Simulation summary

Ca2O3Sr [P-3m1, No. 164] by rigid-ion Morse (force field) => second-order elastic constant C44 76.61 GPa, ν (Hill average) 0.269, polycrystalline longitudinal sound velocity 6.605 km/s, isotropic aggregate VS 3.714 km/s, elastic-constant Debye temperature TD 502.9 K
CuScSn [P63mc, No. 186] by HISS => density of states N(E) averaged over approximately EF ± 0.2 eV 0.118 states/eV per atom